Simulation summary

According to DFT-r2SCAN, an In atom (bonded to 5 O; to 6 O without the defect; 3.70 Å from the defect) at an O vacancy holding two H (charge +2; as one H on metal and a hydroxyl; the missing O was bonded to 1 In, 1 Ga and 1 Zn; nearest metals Zn at 1.9 Å, Ga at 1.9 Å, In at 2.3 Å, Ga at 3.3 Å and In at 3.7 Å) in amorphous oxide with a metal composition of In:Ga:Zn = 3:2:1 (remark: such values missed their lab check, which had only other elements; a learned potential made the glass) has a nuclear quadrupole interaction constant C_Q(¹¹⁵In) of 133 MHz and an EFG tensor asymmetry of 0.82.

According to DFT-r2SCAN, an In atom (with a share of the trapped electrons; neighbours O at 2.13, 2.17, 2.27 and 2.36 Å; nearest metal Zn at 2.61 Å; 5.11 Å from the defect) at an O vacancy holding one H (charge -1; as H on metal; the missing O was bonded to 1 Ga and 2 Zn; nearest metals Ga at 1.8 Å, Zn at 1.9 Å, Zn at 2.5 Å, Ga at 2.9 Å and Zn at 3.4 Å) in amorphous oxide with a metal composition of In:Ga:Zn = 1:3:6 (remark: such values missed their lab check, which had only other elements; a learned potential made the glass; it may ionize in a larger cell; metals trap two of the electrons, and in HSE06 such forms are almost never as stable as charge +1) has a nuclear quadrupole interaction constant C_Q(¹¹⁵In) of -342 MHz and an EFG tensor asymmetry of 0.76.

At the LAK on r2SCAN geometries level, an In atom (bonded to 6 O; 3.88 Å from the defect) at an O vacancy holding two H (charge 0; as two H on metals; the missing O was bonded to 2 In and 1 Ga; nearest metals Ga at 1.7 Å, In at 2.2 Å, In at 2.2 Å, In at 3.6 Å and Ga at 3.7 Å) in amorphous In-Ga oxide (In:Ga = 1:1) (remark: such values missed their lab check, which had only other elements; a learned potential made the glass) shows a nuclear quadrupole interaction constant C_Q(¹¹⁵In) of -187 MHz.

According to LAK on r2SCAN geometries, an In atom (bonded to 4 O and 1 H; to 5 O without the defect; 1.88 Å from the defect) at interstitial H (charge -1; as H on metal; nearest metals Ga at 1.7 Å, In at 1.9 Å, Ga at 2.8 Å, Ga at 3.0 Å and Ga at 3.0 Å) in amorphous oxide with a metal composition of In:Ga:Zn = 2:3:1 (remark: such values missed their lab check, which had only other elements; a learned potential made the glass; usually not the lowest form at this charge) has a nuclear quadrupole interaction constant C_Q(¹¹⁵In) of 237 MHz.